Computed values

At the r2SCAN+SOC level, monoclinic Al4Hf6NbTa in C2/m (remark: doubtful: it includes the strain energy of another functional's geometry) shows an energy of mixing ΔE_mix (reference states: Hf3NbAl2 and Hf3TaAl2, both in space group P-3m1) of -0.103 meV per atom.